Calculated properties

crystal  space group  method  theoretical density [g/cm3]  formation energy with respect to competing phases [meV/atom]  cohesion energy [eV/atom]  density of states at the Fermi level [per eV per atom]
IrMgP  No. 62  DFT (r2SCAN)  9.26  22  4.77  0.25